{"compound": "TaBSn2", "space_group": "P3m1", "method": "DFT (r2SCAN)", "ΔH_f [eV atom⁻¹]": 0.50}
{"compound": "Ag₄S₃", "space_group": "R3̄m", "method": "DFT-PBEsol", "ΔH_f [eV atom⁻¹]": 0.06}
{"compound": "VGe₂Sb", "space_group": "R3m", "method": "rev-vdW-DF2", "ΔH_f [eV atom⁻¹]": 0.20}
{"compound": "Cu₆AlBi", "space_group": "Pmm2", "method": "DFT-PBE", "ΔH_f [eV atom⁻¹]": 0.03}
{"compound": "Ru₂PS", "space_group": "Pmm2", "method": "SevenNet-0 (machine-learned potential)", "remark": "doubtful: it relaxed to a cell whose proportions differ from the given one's by over 8%", "ΔH_f [eV atom⁻¹]": -0.36}
{"compound": "Mg₂Hg₃STe₄", "space_group": "Cm", "method": "PET-MAD-S 1.6 (machine-learned potential)", "ΔH_f [eV atom⁻¹]": -0.60}
{"compound": "Nb₃GeO₈", "space_group": "P4/mmm", "method": "vdW-DF-C09", "remark": "doubtful: it includes the strain energy of another functional's geometry", "ΔH_f [eV atom⁻¹]": -2.45}
{"compound": "Ru4GeSi3", "space_group": "R3", "method": "optB88-vdW", "ΔH_f [eV atom⁻¹]": -0.41}